{"formula": "V6O11F", "sg": "Pm", "xc": "r²SCAN+U", "minimum vanadium–oxygen bond distance d_min [Å]": 1.75, "minimum vanadium–fluorine bond distance d_min [Å]": 2.02}
{"formula": "FeWTa14", "sg": "Cmmm, orthorhombic", "xc": "r2SCAN", "minimum tantalum–iron bond distance d_min [Å]": 2.73, "minimum tantalum–tungsten bond distance d_min [Å]": 2.74, "closest Ta–Ta contact distance [Å]": 2.82}
{"formula": "Tm2PrCs3Se6", "sg": "C2/m, monoclinic", "xc": "r²SCAN+rVV10", "minimum thulium–selenium bond distance d_min [Å]": 2.85, "minimum praseodymium–selenium bond distance d_min [Å]": 2.98, "minimum cesium–selenium bond distance d_min [Å]": 3.51}
{"formula": "Al2CoLa", "sg": "Cmcm, orthorhombic", "xc": "r2SCAN", "minimum lanthanum–cobalt bond distance d_min [Å]": 2.47, "minimum cobalt–aluminum bond distance d_min [Å]": 2.51}
{"formula": "IrSnAlO6", "sg": "P-31c, trigonal", "xc": "r2SCAN", "minimum aluminum–oxygen bond distance d_min [Å]": 1.89, "minimum iridium–oxygen bond distance d_min [Å]": 1.96, "minimum tin–oxygen bond distance d_min [Å]": 2.09}
{"formula": "FeTaO4", "sg": "Pbcn", "xc": "r²SCAN+U", "minimum tantalum–oxygen bond distance d_min [Å]": 1.90, "minimum iron–oxygen bond distance d_min [Å]": 2.02}
{"formula": "C9H10Cl2N2", "sg": "P-1, triclinic", "xc": "r²SCAN+rVV10", "minimum hydrogen–nitrogen bond distance d_min [Å]": 1.05, "minimum carbon–hydrogen bond distance d_min [Å]": 1.08, "minimum carbon–nitrogen bond distance d_min [Å]": 1.33, "closest C–C contact distance [Å]": 1.37, "minimum hydrogen–chlorine bond distance d_min [Å]": 2.00}
{"formula": "InK6S4Cl", "sg": "P63mc, hexagonal", "xc": "r²SCAN+rVV10", "minimum indium–sulfur bond distance d_min [Å]": 2.46, "minimum potassium–chlorine bond distance d_min [Å]": 2.98, "minimum potassium–sulfur bond distance d_min [Å]": 3.21}
{"formula": "ErN3O9", "sg": "P21/c, monoclinic", "xc": "r²SCAN+rVV10", "minimum nitrogen–oxygen bond distance d_min [Å]": 1.22, "minimum erbium–oxygen bond distance d_min [Å]": 2.29}
{"formula": "C12H8Ag2N4", "sg": "C2/c, monoclinic", "xc": "r²SCAN+rVV10", "minimum carbon–hydrogen bond distance d_min [Å]": 1.08, "minimum carbon–nitrogen bond distance d_min [Å]": 1.34, "closest C–C contact distance [Å]": 1.38, "minimum silver–nitrogen bond distance d_min [Å]": 2.08}
{"formula": "SnInHf6", "sg": "Pm-3, cubic", "xc": "r2SCAN", "closest Hf–Hf contact distance [Å]": 2.78, "minimum hafnium–indium bond distance d_min [Å]": 3.11, "minimum hafnium–tin bond distance d_min [Å]": 3.12}
{"formula": "K3La2PmTe6", "sg": "C2/m", "xc": "r²SCAN+rVV10", "minimum promethium–tellurium bond distance d_min [Å]": 3.18, "minimum lanthanum–tellurium bond distance d_min [Å]": 3.23, "minimum potassium–tellurium bond distance d_min [Å]": 3.50}
{"formula": "C13H8Br2ClNO", "sg": "P-1", "xc": "r²SCAN+rVV10", "minimum hydrogen–oxygen bond distance d_min [Å]": 1.03, "minimum carbon–hydrogen bond distance d_min [Å]": 1.08, "minimum carbon–nitrogen bond distance d_min [Å]": 1.29, "minimum carbon–oxygen bond distance d_min [Å]": 1.33, "closest C–C contact distance [Å]": 1.38, "minimum carbon–chlorine bond distance d_min [Å]": 1.74}
{"formula": "AlGaCo4Mn2", "sg": "P4/mmm, tetragonal", "xc": "r2SCAN", "minimum cobalt–aluminum bond distance d_min [Å]": 2.45, "minimum manganese–cobalt bond distance d_min [Å]": 2.45, "minimum cobalt–gallium bond distance d_min [Å]": 2.46}
{"formula": "Al3ZnSr", "sg": "I4mm, tetragonal", "xc": "r2SCAN", "minimum zinc–aluminum bond distance d_min [Å]": 2.57, "minimum strontium–zinc bond distance d_min [Å]": 3.29}
{"formula": "NpMgBa2O6", "sg": "Fm-3m, cubic", "xc": "r²SCAN+U", "minimum neptunium–oxygen bond distance d_min [Å]": 2.07, "minimum magnesium–oxygen bond distance d_min [Å]": 2.11, "minimum barium–oxygen bond distance d_min [Å]": 2.95}
{"formula": "Rh3NbMg2", "sg": "P-3m1, trigonal", "xc": "r2SCAN", "minimum magnesium–rhodium bond distance d_min [Å]": 2.67, "minimum niobium–rhodium bond distance d_min [Å]": 2.67}
{"formula": "Ca2Sc4As3O2", "sg": "I4/mmm", "xc": "r2SCAN", "minimum scandium–oxygen bond distance d_min [Å]": 2.15, "minimum calcium–oxygen bond distance d_min [Å]": 2.42, "minimum scandium–arsenic bond distance d_min [Å]": 2.78}
{"formula": "Mg3K4Cl10", "sg": "I4/mmm, tetragonal", "xc": "r²SCAN+rVV10", "minimum magnesium–chlorine bond distance d_min [Å]": 2.45, "minimum potassium–chlorine bond distance d_min [Å]": 3.06}
{"formula": "Rb2AcOsO6", "sg": "Fm-3m", "xc": "r2SCAN", "minimum osmium–oxygen bond distance d_min [Å]": 1.88, "minimum actinium–oxygen bond distance d_min [Å]": 2.47, "minimum rubidium–oxygen bond distance d_min [Å]": 3.09}
{"formula": "Rh9La2B6", "sg": "P6/mmm, hexagonal", "xc": "r2SCAN", "minimum rhodium–boron bond distance d_min [Å]": 2.14, "minimum lanthanum–rhodium bond distance d_min [Å]": 3.01}
{"formula": "IrRh2Y5", "sg": "Pbam, orthorhombic", "xc": "r2SCAN", "minimum yttrium–iridium bond distance d_min [Å]": 2.73, "minimum yttrium–rhodium bond distance d_min [Å]": 2.84}
{"formula": "ULi2Cs3Br9", "sg": "P-3m1, trigonal", "xc": "r²SCAN+U", "minimum lithium–bromine bond distance d_min [Å]": 2.48, "minimum uranium–bromine bond distance d_min [Å]": 2.78, "minimum cesium–bromine bond distance d_min [Å]": 3.76}
{"formula": "Pt9CaBa2", "sg": "R-3m, rhombohedral", "xc": "r2SCAN", "closest Pt–Pt contact distance [Å]": 2.66, "minimum calcium–platinum bond distance d_min [Å]": 3.18, "minimum barium–platinum bond distance d_min [Å]": 3.20}
{"formula": "C6H9N2O5P", "sg": "Cc, monoclinic", "xc": "r²SCAN+rVV10", "minimum hydrogen–oxygen bond distance d_min [Å]": 1.01, "minimum hydrogen–nitrogen bond distance d_min [Å]": 1.02, "minimum carbon–hydrogen bond distance d_min [Å]": 1.08, "minimum carbon–oxygen bond distance d_min [Å]": 1.24, "closest C–C contact distance [Å]": 1.38, "minimum phosphorus–oxygen bond distance d_min [Å]": 1.51}
{"formula": "V2EuCeO8", "sg": "I-4m2, tetragonal", "xc": "r2SCAN", "minimum vanadium–oxygen bond distance d_min [Å]": 1.71, "minimum cerium–oxygen bond distance d_min [Å]": 2.39, "minimum europium–oxygen bond distance d_min [Å]": 2.41}
{"formula": "YCuSnTe3", "sg": "Cmcm", "xc": "r²SCAN+rVV10", "minimum copper–tellurium bond distance d_min [Å]": 2.63, "minimum yttrium–tellurium bond distance d_min [Å]": 3.04, "minimum tin–tellurium bond distance d_min [Å]": 3.19}
{"formula": "GaPd6As", "sg": "P4/mmm, tetragonal", "xc": "r2SCAN", "minimum palladium–arsenic bond distance d_min [Å]": 2.75, "minimum palladium–gallium bond distance d_min [Å]": 2.75, "closest Pd–Pd contact distance [Å]": 2.75}
{"formula": "GaBiLu2S6", "sg": "P21/m, monoclinic", "xc": "r²SCAN+rVV10", "minimum gallium–sulfur bond distance d_min [Å]": 2.22, "minimum lutetium–sulfur bond distance d_min [Å]": 2.60, "minimum bismuth–sulfur bond distance d_min [Å]": 2.65}
{"formula": "In3Ag3Mg", "sg": "R-3, rhombohedral", "xc": "r2SCAN", "minimum silver–indium bond distance d_min [Å]": 2.77, "minimum magnesium–silver bond distance d_min [Å]": 2.83}
{"formula": "Na3YBi2Se6", "sg": "C2/m", "xc": "r²SCAN+rVV10", "minimum yttrium–selenium bond distance d_min [Å]": 2.88, "minimum bismuth–selenium bond distance d_min [Å]": 2.93, "minimum sodium–selenium bond distance d_min [Å]": 2.99}
{"formula": "MoWY2C3", "sg": "Cm, monoclinic", "xc": "r2SCAN", "minimum tungsten–carbon bond distance d_min [Å]": 2.02, "minimum molybdenum–carbon bond distance d_min [Å]": 2.04, "minimum yttrium–carbon bond distance d_min [Å]": 2.43}